{"formula": "Mn2SSe", "sg": "I4_1/amd", "case": "constrained to the Mg2SSe lattice", "xc": "PBEsol+DMFT", "long-time d-shell moment in the paramagnet (maximum over sites) [Bohr magnetons]": 4.516, "maximum short-time (τ = 0) d-shell moment [Bohr magnetons]": 4.558}
{"formula": "Mn3Cu2Ag3", "sg": "Immm", "case": "constrained to the Mn3Cu2Zn3 lattice", "xc": "PBEsol+DMFT", "long-time d-shell moment in the paramagnet (maximum over sites) [Bohr magnetons]": 3.711, "maximum short-time (τ = 0) d-shell moment [Bohr magnetons]": 3.814}
{"formula": "Fe5Ni6Al", "sg": "Immm", "xc": "PBEsol+DMFT", "long-time d-shell moment in the paramagnet (maximum over sites) [Bohr magnetons]": 2.153, "maximum short-time (τ = 0) d-shell moment [Bohr magnetons]": 2.538}
{"formula": "Sc5Co4In", "sg": "P4/mmm", "xc": "PBEsol+DMFT", "long-time d-shell moment in the paramagnet (maximum over sites) [Bohr magnetons]": 0.324, "maximum short-time (τ = 0) d-shell moment [Bohr magnetons]": 1.442, "quasiparticle mass enhancement": 1.441}
{"formula": "RhCu2Al3", "sg": "P-3m1", "xc": "PBEsol+DMFT", "long-time d-shell moment in the paramagnet (maximum over sites) [Bohr magnetons]": 0.000, "maximum short-time (τ = 0) d-shell moment [Bohr magnetons]": 1.062, "quasiparticle mass enhancement": 1.019}
{"formula": "Pb2FeBiO6", "sg": "Fm-3m", "xc": "PBEsol+DMFT", "long-time d-shell moment in the paramagnet (maximum over sites) [Bohr magnetons]": 4.516, "maximum short-time (τ = 0) d-shell moment [Bohr magnetons]": 4.570}
{"formula": "MnIr4Ge6", "sg": "I-42m", "case": "constrained to the MnCo4Ge6 lattice", "xc": "PBEsol+DMFT", "long-time d-shell moment in the paramagnet (maximum over sites) [Bohr magnetons]": 3.929, "maximum short-time (τ = 0) d-shell moment [Bohr magnetons]": 4.020}
{"formula": "1T-VS2", "case": "-0.5% isotropic strain within the (10-10) plane", "xc": "PBEsol+DMFT", "long-time d-shell moment in the paramagnet (maximum over sites) [Bohr magnetons]": 0.358, "maximum short-time (τ = 0) d-shell moment [Bohr magnetons]": 1.819, "quasiparticle mass enhancement": 1.355}
{"formula": "MnCoPtAl", "sg": "F-43m", "case": "-0.5% isotropic strain within the (110) plane", "xc": "PBEsol+DMFT", "long-time d-shell moment in the paramagnet (maximum over sites) [Bohr magnetons]": 3.622, "maximum short-time (τ = 0) d-shell moment [Bohr magnetons]": 3.765}
{"formula": "CuCrO2", "sg": "P6_3/mmc", "case": "+0.75% isotropic strain within the (0001) plane", "xc": "PBEsol+DMFT", "long-time d-shell moment in the paramagnet (maximum over sites) [Bohr magnetons]": 2.923, "maximum short-time (τ = 0) d-shell moment [Bohr magnetons]": 3.065}
{"formula": "CrBi4Te7", "sg": "C2/m", "case": "-1.6% isotropic strain within the (010) plane", "xc": "PBEsol+DMFT", "long-time d-shell moment in the paramagnet (maximum over sites) [Bohr magnetons]": 3.995, "maximum short-time (τ = 0) d-shell moment [Bohr magnetons]": 4.118}
{"formula": "SrTiV2O8", "sg": "P-3", "case": "on the lattice of SrGeV2O8", "xc": "PBEsol+DMFT", "long-time d-shell moment in the paramagnet (maximum over sites) [Bohr magnetons]": 0.050, "maximum short-time (τ = 0) d-shell moment [Bohr magnetons]": 1.474}
{"formula": "Co3Pt2PdNi2", "sg": "Pmmm", "xc": "PBEsol+DMFT", "long-time d-shell moment in the paramagnet (maximum over sites) [Bohr magnetons]": 1.558, "maximum short-time (τ = 0) d-shell moment [Bohr magnetons]": 1.883, "quasiparticle mass enhancement": 3.715}
{"formula": "CaMnAsH", "sg": "P4/nmm", "case": "at 10 GPa", "xc": "PBEsol+DMFT", "long-time d-shell moment in the paramagnet (maximum over sites) [Bohr magnetons]": 1.850, "maximum short-time (τ = 0) d-shell moment [Bohr magnetons]": 2.573}
{"formula": "PtSn2V2S10", "sg": "P-3m1", "xc": "PBEsol+DMFT", "long-time d-shell moment in the paramagnet (maximum over sites) [Bohr magnetons]": 0.966, "maximum short-time (τ = 0) d-shell moment [Bohr magnetons]": 1.930, "quasiparticle mass enhancement": 1.881}
{"formula": "MnPd2", "sg": "Cmcm", "xc": "PBEsol+DMFT", "remark": "not the ground state", "long-time d-shell moment in the paramagnet (maximum over sites) [Bohr magnetons]": 3.983, "maximum short-time (τ = 0) d-shell moment [Bohr magnetons]": 4.071}